First-principles data

Q: What does a dielectric-dependent hybrid+SOC give for La0.5Y0.5Sc0.75Lu0.25O3/LaScO3 on LaScO3(001) (remark: this method failed a lab check: barrier for electrons)?
A: The conduction-band offset (second layer minus the first layer) is -0.192 eV.

Q: What does r2SCAN+rVV10 give for the cubic Li2S(111)/cubic GaAs(111)A interface, fit 3?
A: The interface separation energy is 0.770 J m-2, the shortest interatomic distance across the interface is 2.51 Å and the interface dipole is -1.62 eV.

Q: What does r2SCAN+rVV10 give for Cmcm LaRh(010) on P-4m2 AlInP2(001) [zincblende (100)] (remark: this method failed a lab check: work of separation)?
A: The interface separation energy is 1.77 J m-2.

Q: What does r²SCAN give for a (041)-oriented ZrNi2Be3 surface in Cmmm, #65 (treated as non-magnetic)?
A: The surface energy is 2.4 J m-2.

Task: estimate the HSE06+SOC result for a HgCdTe (68.75% Hg)/Zn0.125Cd0.875Se0.375Te0.625 heterostructure, coherently strained to (001)-oriented CdTe.
Answer: conduction-band offset (second layer minus the first layer) 0.555 eV, valence-band offset (first layer minus the second layer) 0.400 eV, calculated bandgap of the first layer 0.105 eV and calculated bandgap of the second layer 1.06 eV

Task: estimate the r2SCAN+rVV10 result for the LiTaO3(10−10) (lithium niobate type)/Pd(111) interface.
Answer: interface spacing 1.91 Å

Task: estimate the r2SCAN+rVV10 result for the cubic GaSb(111)A/rhombohedral B(10-11) interface.
Answer: shortest interatomic distance across the interface 2.07 Å and interface dipole -0.702 eV

Q: What does r2SCAN+rVV10 give for Fm-3m CsF(100) on I-4 Cu2ZnGeTe4(001)?
A: The interface separation energy is 0.491 J m-2, the shortest interatomic distance across the interface is 1.95 Å and the interface dipole is -2.67 eV.

Task: estimate the r2SCAN+rVV10 result for P42/nmc ZrO2(100) on I-42d CuGaS2(110).
Answer: interface separation energy 1.50 J m-2, shortest interatomic distance across the interface 1.87 Å and interface dipole -2.01 eV

Q: What does r2SCAN+rVV10 with HSE06 band edges give for P63mc CdS(10-10) on P-3m1 CaCd2Sb2(0001)?
A: The valence-band offset (film minus the substrate) is -1.65 eV and the conduction-band offset (film minus the substrate) is -0.0383 eV.

Task: estimate the r2SCAN+rVV10 with HSE06 band edges result for Sb(0001) on ZrO2(100) (polar orthorhombic hafnia structure).
Answer: electron Schottky barrier 1.72 eV

Task: estimate the r2SCAN+rVV10 result for the tetragonal BaTiO3(100)/orthorhombic KNbO3(100) interface.
Answer: interface separation energy 1.14 J m-2, shortest interatomic distance across the interface 2.00 Å and interface dipole 2.62 eV

Task: estimate the r2SCAN+rVV10 result for monolayer ZrNCl on HfN(100).
Answer: unrelaxed work of separation W_sep 1.48 J m-2, interface distance d 2.71 Å, WF of the contact 2.26 eV and sheet-induced vacuum level shift 2.20 eV

Q: What does r2SCAN+rVV10 with HSE06 band edges give for monoclinic Ga2O3(100)/rock-salt MgO(100)?
A: The valence-band offset (film minus the substrate) is -0.527 eV and the conduction-band offset (film minus the substrate) is -3.05 eV.

Q: What does r2SCAN+rVV10 give for PtTeS on HfSe2?
A: The interlayer adhesion energy is 14.7 meV/Å², the interlayer separation is 3.30 Å and the interface dipole is 0.132 eV.

Q: What does r2SCAN+rVV10 with HSE06 band edges give for body-centered tetragonal In(001)/vacancy-ordered double perovskite Cs2ZrCl6(100) (remark: this method failed a lab check: a barrier's change between two metals on one substrate)?
A: The electron Schottky barrier is 1.68 eV and the hole Schottky barrier is 3.24 eV.

Q: What does r²SCAN give for Ti4Mn2O in Fd-3m, #227?
A: The modulus of rigidity is 84 GPa and the Young's modulus is 205 GPa.

Q: What does r2SCAN+rVV10 give for Fm-3m Au(111) on I41/a CaMoO4(112)?
A: The shortest interatomic distance across the interface is 2.31 Å and the interface dipole is 0.323 eV.

Task: estimate the r2SCAN+rVV10 result for the TiO2(100) [P4_2/mnm]/cubic MgSe2(100) interface.
Answer: interface separation energy 0.834 J m-2, shortest interatomic distance across the interface 2.04 Å and interface dipole -0.00339 eV

Q: What does r2SCAN+rVV10 give for P42/mnm RuO2(101) on P63/mmc Ti2InN(0001)?
A: The interface separation energy is 5.92 J m-2, the shortest interatomic distance across the interface is 1.90 Å and the work function difference (film minus the substrate) is 0.428 eV.

Q: What does r2SCAN+rVV10 with HSE06 band edges give for cubic CaO(100)/orthorhombic antiperovskite Sr3SiO(010), fit 2?
A: The valence-band offset (film minus the substrate) is -3.60 eV and the conduction-band offset (film minus the substrate) is 1.02 eV.

Q: What does r2SCAN+rVV10 with HSE06 band edges give for Fm-3m BaF2(110) on Cmcm CaPtO3(110)?
A: The valence-band offset (film minus the substrate) is -3.90 eV and the conduction-band offset (film minus the substrate) is 1.82 eV.

Task: estimate the r2SCAN+rVV10 with HSE06 band edges result for cubic LiBr(110)/rhombohedral KPrO2(10-14) (remark: 4f levels left out).
Answer: valence-band offset (film minus the substrate) -1.04 eV and conduction-band offset (film minus the substrate) 0.0722 eV

Q: What does r2SCAN+rVV10 give for I4/mmm In(101) on I4/mmm Ba2ZnN2(110) (remark: this method failed a lab check: work of separation)?
A: The interface separation energy is 0.916 J m-2.

Q: What does r2SCAN+rVV10 give for the cubic InP(110)/orthorhombic Sb2Se3(100) interface?
A: The interface separation energy is 0.362 J m-2, the shortest interatomic distance across the interface is 2.84 Å and the interface dipole is 0.753 eV.

Q: What does HSE06+SOC give for GaSb/In0.0625Al0.9375As on In0.555Ga0.445As(110)?
A: The conduction-band offset (second layer minus the first layer) is 0.0786 eV, the valence-band offset (first layer minus the second layer) is 1.30 eV, the calculated bandgap of the first layer is 0.404 eV and the calculated bandgap of the second layer is 1.78 eV.

Task: estimate the r2SCAN+rVV10 result for the VN(110) (rock salt type)/Re(0001) interface.
Answer: work of interfacial separation per unit area 4.07 J m-2, work of adhesion (limited to the metal's work of cohesion) 4.07 J m-2, equilibrium contact angle 74.4 degrees and interface spacing 1.88 Å

Task: estimate the r²SCAN result for a (001)-oriented LiCa2YHf3ZrO12 surface in P4_1, #76 (remark: may be polar).
Answer: surface energy 1.6 J m-2

Q: What does r2SCAN+rVV10 give for the rock-salt KF(100)/tetragonal HfO2(101) interface, fit 4?
A: The interface separation energy is 0.529 J m-2, the shortest interatomic distance across the interface is 2.03 Å and the interface dipole is -1.74 eV.

Q: What does r2SCAN+rVV10 with HSE06 band edges give for bcc Mo(110)/cubic LaAlO3(110) (remark: this method failed a lab check: a barrier's change between two metals on one substrate)?
A: The electron Schottky barrier is 1.01 eV and the hole Schottky barrier is 3.86 eV.

Task: estimate the r2SCAN+rVV10 result for P4/mmm MnPt(101) on P63mc AlN(11-20) (remark: this method failed a lab check: work of separation).
Answer: interface separation energy 2.18 J m-2

Task: estimate the r2SCAN+rVV10 result for Fm-3m CaO(100) on Fm-3m LaN(100).
Answer: interface separation energy 0.531 J m-2, shortest interatomic distance across the interface 2.82 Å and interface dipole -0.601 eV